Calculations on a Ga atom (bonded to 4 O; 3.70 Å from the defect) at an O vacancy (charge +2; the missing O was bonded to 1 In, 1 Ga and 2 Zn; nearest metals Zn at 1.7 Å, Zn at 2.1 Å, Ga at 2.3 Å, In at 2.7 Å and Zn at 3.1 Å) in amorphous phase of In-Ga-Zn-O with 1:1:4 cation stoichiometry with r2SCAN (remark: such values missed their lab check; a learned potential made the glass) yield a ⁷¹Ga quadrupolar coupling constant C_Q of 16.8 MHz and an asymmetry parameter of the nuclear quadrupole interaction of 0.40. With HSE06 on r2SCAN geometries, we obtain for an O atom (bonded to 1 In, 1 Ga and 2 Zn at 1.89 to 2.15 Å) in amorphous phase of In-Ga-Zn-O with 1:2:1 cation stoichiometry (quenched, defect-free, sample ID 2) (remark: such values missed their lab check; a learned potential made the glass) a ¹⁷O quadrupolar coupling constant C_Q of -3.31 MHz. Calculations on Ta on Ga's site in beta-Ga2O3 [C2/m] (in its lowest form at each charge) with HSE06 (remark: not checked against measurements) yield a min eig(P_ij), elastic dipole tensor, q = +2, E_F − E_VBM = 0 (positive for expansion) of 4.9 eV, an intermediate principal value of the elastic dipole tensor (positive = expansive) for charge state +2, Fermi level at the VBM of 8.5 eV and a highest principal component of the elastic dipole tensor, P_max (charge state +2, Fermi level at the valence band maximum, positive for expansion of the host) of 8.5 eV. With PBEsol ΔSCF on r2SCAN+rVV10 geometries, we obtain for an O atom (bonded to 2 Si of the surface) of reacted N2O (split into N2 (on Co) and O (on Si)) on pristine CoSi2(111) terminated by a complete Si–Co–Si triple layer (adsorption density 0.91 nm⁻²) (remark: its lab check passed, but had no case like this; other products may be lower) an O 1s core-level binding energy (CLBE, Fermi-level reference, aligned to one measured peak) of 530.52 eV. Calculations on the reaction N-H* + MoCl5 → N-MoCl4* + HCl at a full inhibitor layer of benzenethiol (bound by PhSH + NH2* → C6H5S* + NH3; 3.4 per nm²), less one molecule per cell, on amorphous Si3N4 film surface with NH2 and NH site densities of 4.3 and 4.3 nm⁻², respectively (1.16 nm² supercell, gas pressure 10 Pa) with transition-state theory on r2SCAN+rVV10 (remark: not checked against measurements; from a constrained structure, not a true saddle; its edge-sharing tetrahedra may be unusually reactive; one patch of a glass that a learned potential made; the slab has a lower form; with estimated vibrations) yield an Arrhenius activation energy of the surface reaction starting from the adsorbed state at 400 °C of 0.50 eV, a base-10 logarithm of the Arrhenius A factor for reaction from the adsorbed precursor state in s⁻¹ at 400 °C of 13.2, a base-10 logarithm of the unimolecular rate constant from the adsorbed state in s⁻¹ at 400 °C of 9.5 and a log10 of the reaction probability at 400 °C of -0.6. With optB88-vdW//rev-vdW-DF2, we obtain for CH2NH(ads) on NiSi2(111) with Si termination (remark: the same calculation in rev-vdW-DF2 missed its lab check) an adsorption energy, with more negative values meaning stronger binding of -1.45 eV and a reaction energy to form it from the gases CH4, NH3 and H2 of 0.90 eV. Calculations on Ge–Si bond cleavage in GeH2(SiH3)-SiH3 (SiGe cluster model) by OH⁻ and N(CH3)4⁺ in aqueous solution (adduct-free direct pathway, 1 M etchant as a preformed complex, 3 added explicit waters) with r2SCAN-D4/SMD//B3LYP-D4 (remark: this method missed its lab check; the change with temperature is unreliable; ωB97M-V's barriers for Ge and SiGe are far above those from measured etch rates) yield a decadic logarithm of the Eyring–Polanyi rate per bond in s⁻¹ at 80 °C with the pre-formed etchant complex at 1 mol dm⁻³ of -5.8. Calculations on an O atom (bonded to 3 In and 1 Zn; to 2 In and 1 Zn without the defect; 3.58 Å from the defect) at an O vacancy (charge 0; the missing O was bonded to 3 In and 1 Zn; nearest metals Zn at 1.8 Å, In at 2.1 Å, In at 2.6 Å, In at 2.7 Å and Ga at 3.1 Å) in amorphous In-Ga-Zn oxide (In:Ga:Zn = 4:2:3) with LAK on r2SCAN geometries (remark: such values missed their lab check; a learned potential made the glass) yield a ¹⁷O quadrupolar coupling constant C_Q of -2.03 MHz. Calculations on the reaction SiH2Cl* → SiHCl* + H* (decomposition of an adsorbed fragment; the group's H moves to a surface Ge atom that is three or more bonds from its site, and its Si atom bonds to a surface Ge atom that is three or more bonds from its site) at the two atoms of one dimer (Ge-SiH2Cl and Ge-Cl) on Ge monolayer on Si(001)-(2×1), bare except at the reaction site (2.36 nm² supercell) with rev-vdW-DF2//r2SCAN+rVV10 (remark: r2SCAN+rVV10 missed its lab check on barriers; a lower path may exist; a state with two lone dangling bonds may have a lower, spin-polarized form) yield a forward reaction barrier, E_a,fwd of 2.03 eV. Calculations on a Mn_Si center in diamond cubic Si (charge -1, spin 2, about Cs symmetry, nucleus: Si with 4 Si at 2.33 to 2.36 Å, 3.89 Å from the atom with the most spin, mean of 2 alike) with DD-PBE0 on HSE06 geometries (remark: may be spin-contaminated) yield a spin density integrated over the atom's Voronoi cell of 0.017 electrons. With PBE0-D3(BJ)//ωB97X-D3(BJ), we obtain for the reaction Hf(NH2)4(g) + e⁻ → Hf(NH2)3(g) + NH2⁻(g) (remark: not checked against measurements) a thermodynamic energy threshold E_thr at 0 K of 3.87 eV. With scalar-relativistic r2SCAN, we obtain for a pair of neutral Ga and Tl atoms in vacuum (μ < 0 if Tl is δ−, lowest-energy electronic solution found) a dipole moment function μ(R) at R = 1.4 Å of 0.34 D, a dipole moment function μ(R) at R = 1.5 Å of 0.41 D, a dipole moment function μ(R) at R = 1.6 Å of 0.44 D, a dipole moment function μ(R) at R = 1.8 Å of 0.48 D, a dipole moment function μ(R) at R = 2 Å of 0.51 D and a dipole moment function μ(R) at R = 2.2 Å of 0.56 D.